Simulation summary

LAK ΔSCF on r²SCAN geometries run on amorphous Ga-Zn oxide (Ga:Zn = 2:1), Zn atom (with a share of the trapped electrons; neighbours O at 1.93, 2.02 and 2.13 Å; nearest metal Ga at 2.35 Å; 3.72 Å from the defect) at interstitial H (charge -1; as a hydroxyl; nearest metals Ga at 2.4 Å, Zn at 2.4 Å, Ga at 2.7 Å, Ga at 2.9 Å and Ga at 2.9 Å) (remark: not checked against measurements; a learned potential made the glass; metals trap two of the electrons, and in HSE06 such forms are almost never as stable as charge +1; includes a lasting rearrangement of the glass; without the cell's charged background, about 0.2 eV higher per unit of positive charge) finished: ΔBE(Zn 2p) relative to the Zn mean in the defect-free film = -0.18 eV
transition-state theory on r²SCAN on r²SCAN+rVV10 geometries run on non-crystalline sp² BN, one He atom (remark: not checked against measurements; the glass is a bond-switching model; uncertain by an order of magnitude or more; a real film may be far more permeable) finished: median log10 gas permeability over 5 cells (mol·m⁻¹·s⁻¹·Pa⁻¹, dilute limit, 25 °C) = -32.8, median log10 gas permeability over 5 cells (mol·m⁻¹·s⁻¹·Pa⁻¹, dilute limit, 200 °C) = -25.6, median log10 gas permeability over 5 cells (mol·m⁻¹·s⁻¹·Pa⁻¹, dilute limit, 400 °C) = -22.0
ωB97M-V/SMD//B3LYP-D4 run on fourth intermediate in the aqueous cleavage of the Sn-O bond of Sn(CH3)(OH)2-OSn(OH)2CH3 (a cluster model of a tin-oxo resist) by two HF, 3 further explicit waters, etchant at 1 mol/L, its parts already together, a path on which the metal first binds the new group; at this point: with the bond whole and a new group other than water on the metal finished: WBI(Sn–O_leaving) = 0.49, IAO partial charge of the central Sn = 1.93 e, leaving O atom charge (IAO) = -0.84 e
LAK on r²SCAN geometries run on a-In–Ga–Zn–O with cation ratio In:Ga:Zn = 3:1:2, O atom (bonded to 2 In and 2 Zn; 3.52 Å from the defect) at an O vacancy holding one H (charge -1; as H on metal; the missing O was bonded to 3 In; nearest metals In at 1.5 Å, In at 2.2 Å, Ga at 2.5 Å, In at 2.7 Å and In at 3.5 Å) (remark: such values missed their lab check; a learned potential made the glass; it may ionize in a larger cell; metals trap two of the electrons, and in HSE06 such forms are almost never as stable as charge +1; includes a lasting rearrangement of the glass) finished: C_Q(¹⁷O) = 2.24 MHz
DD-PBE0 on HSE06 geometries run on ordered Hf₀.₅Zr₀.₅O₂ (space group Pc), hydrogen at an interstitial site, polar orthorhombic phase, Hf and Zr in alternate (001) planes, charge 0, spin 1/2, about C1 symmetry, nucleus: Zr with 7 O at 2.10 to 2.29 Å and 1 H at 2.56 Å, with the most spin (remark: not checked against measurements; this charge is never the stable one) finished: e²qQ/h (⁹¹Zr) = 28.8 MHz
ωB97X-D3(BJ) run on reaction Ti(CH₃)Cl₃(g) + SiH₄(g) → Ti(SiH₃)Cl₃(g) + CH₄(g) finished: d(Ti–Si) of the new bond in the first product = 2.51 Å, Mayer bond order (MBO) of the newly formed Ti–Si bond in the first product = 0.97, Ti Hirshfeld charge (first product) = 0.35 e, length of the newly formed H–C bond in the second product = 1.10 Å, H–C Mayer bond order in the second product (new bond) = 1.00
r²SCAN+rVV10 run on V (single atom) / pristine free-standing graphene, at the relaxed adatom position finished: electrons lost by V according to Bader charge analysis = 0.59 e, shortest vanadium–carbon distance = 2.30 Å
ωB97M-V//ωB97X-D3(BJ) run on gas-phase dissociation SnF4(PMe3) → SnF3(PMe3) + F (remark: not checked against measurements) finished: BDE(0 K) = 4.87 eV
r2SCAN run on a-In–Ga–Zn–O with cation ratio In:Ga:Zn = 2:1:2, O vacancy holding two H (charge +2) (remark: not checked against measurements; a learned potential made the glass; without the cell's charged background, about 0.2 eV higher per unit of positive charge; with the core hole its sign may differ; some sites aren't minima in HSE06) finished: initial-state O 1s binding energy shift (averaged over non-hydroxyl O within 4 Å of the defect, relative to the same atoms in the defect-free structure, mean of 4 sites) = 0.16 eV, defect-induced change in the average initial-state 1s binding energy of the same non-hydroxyl oxygen atoms within 4 Å of the defect (minimum across 4 sites) = 0.09 eV, initial-state chemical shift of the O 1s binding energy (average for O up to 4 Å from the defect, OH groups excluded, relative to their own defect-free values, upper end of the range over 4 sites) = 0.21 eV
HSE06 on r²SCAN geometries run on amorphous In-Ga-Zn oxide (In:Ga:Zn = 2:1:1), O atom (bonded to 3 In; 3.43 Å from the defect) at an O vacancy holding one H (charge +1; as H on metal; the missing O was bonded to 2 In, 1 Ga and 1 Zn; nearest metals In at 2.1 Å, Zn at 2.2 Å, In at 2.2 Å, Ga at 2.5 Å and Zn at 3.0 Å) (remark: such values missed their lab check; a learned potential made the glass) finished: C_Q(¹⁷O) = 4.45 MHz
optB88-vdW//rev-vdW-DF2 run on CH₃N on Ru(0001) (remark: the same calculation in rev-vdW-DF2 missed its lab check) finished: energy of formation from CH₄(g), NH₃(g) and H₂(g) = -0.17 eV
harmonic transition-state theory on r²SCAN+rVV10//rev-vdW-DF2 run on reaction Co(Me-amd)2* → Co(CH3NC(CH3)NCH2)(Me-amd)* + H* on Co/Si-terminated CoSi(100), Me-amd: N,N'-dimethylacetamidinate (remark: the same calculation in rev-vdW-DF2 missed its lab check on barriers; the energy of spin polarization is rev-vdW-DF2's; may be bound too weakly, as this method favours another spin; the barrier may be too low, as DFT didn't follow the whole path; the slab's lower magnetic state isn't used) finished: log₁₀ of the forward rate constant kf (s⁻¹) at 200 °C = 6.8, log₁₀ of the forward rate constant kf (s⁻¹) at 300 °C = 7.9, log₁₀ of the forward rate constant kf (s⁻¹) at 400 °C = 8.6, log₁₀(k_−1/s⁻¹), reverse step, per site with θ = 1 for each reacting adsorbate, T = 300 °C = 8.2, log10 of the reactive sticking coefficient at 300 °C = 0.0
HSE06-D3(BJ)//r²SCAN+rVV10 run on Si(001)-(2×1)-H surface with SB steps (unrebonded), reaction SiHCl(g) + H* → SiH2Cl* (insertion in a surface bond) at a surface Si atom at a step's edge, in-plane supercell area 4.73 nm² (remark: not checked against measurements) finished: activation energy from the adsorbed state = 0.18 eV, ΔE‡ measured from the infinitely separated reactants = -0.78 eV, backward reaction barrier = 1.74 eV
HSE06 on r²SCAN geometries run on Ru atom dissolved interstitially in amorphous Zr₂Al₂O₇, charge state q = +4, electron chemical potential at midgap, average over the cells' most stable sites (remark: not checked against measurements; a learned potential made the glass) finished: solution energy relative to a free Ru atom = -2.32 eV
rev-vdW-DF2 run on reaction Mo((CH3)3CN)2(C2H5)Cl* → Mo((CH3)3CN)2Cl* + C2H5* on Mo(110) (remark: this method puts whole depositions too far uphill; a bond is so stretched that an adsorbate may be little more than its pieces) finished: reaction energy with each species adsorbed separately = -0.48 eV
r²SCAN+rVV10//PBE0-D3(BJ) run on gas-phase reaction NbI4 → NbI3 + I (remark: not checked against measurements) finished: heat of reaction, ΔH, at 298 K = 283.3 kJ/mol
r2SCAN run on beta-trisilicon tetranitride, oxygen at an interstitial site, in the lowest-energy configuration along its migration path (remark: not checked against measurements) finished: algebraically smallest eigenvalue of Pij, the elastic dipole tensor, in the 0 charge state (positive if the crystal expands) = -1.5 eV, middle principal value of the elastic dipole tensor Pij at q = 0 (positive = expands the crystal) = 5.8 eV, largest principal value of the elastic dipole tensor in charge state 0 (positive for lattice expansion) = 8.1 eV
PBEsol run on α-cristobalite SiO₂(101) slab bearing 4.9 single silanols (≡Si-OH) per square nanometer of surface, band of the bend of OH bonded to Si (3 modes per cell) at the reacting site before the step O-HfCl3* + N2H4 → O-HfCl2(NHNH2)* + HCl (earlier: HfCl4 binds at O-H and loses Cl as HCl), 1.6 nm² per periodic cell (remark: not checked against measurements) finished: infrared intensity per cell for polarization perpendicular to the surface = 110 km/mol
RPBE ΔSCF on r²SCAN+rVV10 geometries run on pristine Pt(111), Cl atom (bonded to 3 Pt of the surface; one of 2 alike) of the adsorbed product of the step MoO2Cl* → MoO2* + Cl* (earlier: MoO2Cl2 dissociates at its bond to Cl), at a coverage of 0.94/nm² (remark: not checked against measurements; the program warned about the relaxation's electronic state; the product may have lower forms) finished: Cl 2p3/2 core-level shift (CLS) from Cl bound to Mo in gas-phase MoO₂Cl₂ after conversion to the vacuum scale by adding the adsorbate-free surface's work function = -2.47 eV
B2GP-PLYP-D3(BJ)//ωB97X-D3(BJ) run on gas-phase dissociative ionization e⁻ + GeH3(NEtMe) → GeH2(NEtMe)⁺ + H + 2 e⁻ (remark: not checked against measurements) finished: thermochemical threshold at 0 K = 9.57 eV
PBEsol run on cluster of 4 Cu atoms on Ir(111), most stable cluster geometry obtained, surface reaction not included (remark: the same calculation in r2SCAN+rVV10 missed its lab check) finished: Eb/n relative to isolated adatoms (positive = attractive) = 0.23 eV, energy required to detach a single atom from the cluster onto the bare surface as an isolated adatom = 0.34 eV, excess energy per atom relative to the bulk metal = 0.26 eV, binding energy per atom relative to free atoms (positive = bound) = 3.82 eV, binding energy relative to separate adsorbed clusters of 2 and 2 atoms (positive if bound) = 0.60 eV
rev-vdW-DF2 run on N_Cl in free-standing monolayer β-ZrNCl finished: favoured charge state q for EF in the middle of the gap = 0.00 e
CCSD(T)//ωB97X-D3(BJ) run on gas-phase DEA reaction SnO₂ + e⁻ → SnO⁻ + O (remark: not checked against measurements) finished: thermochemical threshold at 0 K = 1.82 eV
r²SCAN+rVV10 run on single K adatom on a free-standing h-BN monolayer containing a divacancy, at the relaxed adatom position finished: electrons lost by K according to Bader charge analysis = 0.87 e, μ_K (Hirshfeld) = 0.00 μ_B, spin moment of the whole cell (N↑ − N↓) = 1 μ_B, shortest potassium–nitrogen distance = 2.61 Å